Q: What does ωB97M-V//PBE0-D3(BJ) give for the gas-phase reaction InF3(PH3) → InF3 + PH3 (remark: this method missed its lab check)?
A: The bond dissociation enthalpy at 298 K is 80.4 kJ/mol, the Gibbs energy of reaction at 298 K and 1 bar is 43 kJ/mol, the Gibbs energy of reaction at 500 K and 1 bar is 15 kJ/mol and the Gibbs energy of reaction at 700 K and 1 bar is -12 kJ/mol.

Q: What does rev-vdW-DF2 give for the reaction Ru(CH3CH)* → Ru* + CH3CH* on Ru(10-11) (remark: an earlier saddle may be higher)?
A: The Ru-C distance in the transition state (breaking bond) is 2.83 Å, the magnitude of the transition state's imaginary frequency (rigid slab) is 227 cm-1, the net Bader charge on the adsorbate in the transition state is -0.42 e and the zero-point correction to the forward barrier is -0.04 eV.

Task: estimate the r²SCAN on geometries relaxed in each spin result for gaseous Ti(C13H14Si)(NMe2)2 (C13H14Si has SMILES c1c[cH-]c([Si]2(c3cc[cH-]c3)CCC2)c1) (from the crystal with space group P-1, 2 formula units per primitive cell, hypothetical packing copied from the Zr analogue).
Answer: energy of the S = 1 state relative to the S = 0 state 125 kJ/mol

Q: What does r²SCAN+rVV10//rev-vdW-DF2 give for CH2C adsorbed on the Mo(110) surface (remark: the same calculation in rev-vdW-DF2 missed its lab check; some starts fell apart, so it may be short-lived)?
A: The formation energy (against CH4(g) and H2(g)) is 1.41 eV.

Q: What does optB88-vdW//r²SCAN+rVV10 give for tricarbonyl(trimethylenemethane)ruthenium adsorbed on a full inhibitor layer of butanethiol (bound by BuSH + OH* → C4H9S* + H2O; 2.7 per nm²), less one molecule per cell, on OH-terminated amorphous TiO2 (4.1 OH nm⁻²) (surface cell area 1.46 nm²) (remark: not checked against measurements; one patch of a glass that a learned potential made)?
A: The molecular adsorption energy (negative if bound) is -0.78 eV.

Task: estimate the r²SCAN+rVV10 result for the reaction Mo(CO)6 → MoC6O6(NH2)* (in which the surface's Si-N bond parts, with what it took from the surface in brackets) at a full inhibitor layer of benzenethiol (bound by PhSH + NH2* → C6H5S* + NH3; 3.4 per nm²), less one molecule per cell, on a-Si3N4 surface bearing 4.3 NH2 groups and 4.3 NH groups per nm² (surface cell area 1.16 nm²) (remark: one patch of a glass that a learned potential made; the slab has a lower form).
Answer: Bader charge of the reacting Si atom at the transition state 3.15 e, Bader charge of the reacting N atom at the transition state -1.68 e, Bader charge of the reacting C atom at the transition state 0.94 e and Bader charge of the reacting O atom at the transition state -1.29 e

Q: What does rev-vdW-DF2 give for BN(ads) on CoSi(100) with Co/Si termination?
A: The net Bader charge on the adsorbate is -1.15 e, the work function change on adsorption (one adsorbate per 1.17 nm²) is 0.22 eV and the highest harmonic wavenumber of the adsorbate is 1235 cm-1.

Task: estimate the DFT-r2SCAN result for B trapped at a vacancy of Si in RuSi [Pm-3m, No. 221] (B coordinated by 4 Ru and 1 Si) (remark: rough, from a coarse k-mesh).
Answer: relaxation volume -0.7 Å³